Computed values

Mg5GaAl2 (space group Cmcm)
functional: r²SCAN
states at the Fermi level: 0.41 per eV per atom

Mn₅Ge₂ (space group Ibam, No. 72)
functional: r²SCAN
states at the Fermi level: 0.62 per eV per atom

UCu₅Sn (space group P6₃/mmc, No. 194)
functional: r²SCAN
states at the Fermi level: 0.47 per eV per atom

ordered Zr₀.₇₅Ti₀.₂₅ (space group Pmmn, No. 59)
functional: r²SCAN
states at the Fermi level: 0.86 per eV per atom

Hf₄AlC₂N (space group P6₃/mmc, No. 194)
functional: r²SCAN
states at the Fermi level: 0.37 per eV per atom

Ca₃Y₃Pd₄ (space group Amm2, No. 38)
functional: r²SCAN
states at the Fermi level: 0.68 per eV per atom

Ca₂PdInO₆ (space group P2₁/c, No. 14)
functional: r²SCAN
states at the Fermi level: 0.47 per eV per atom

Pd₄Ag₃Au (space group I4/mmm, No. 139)
functional: r²SCAN
states at the Fermi level: 0.42 per eV per atom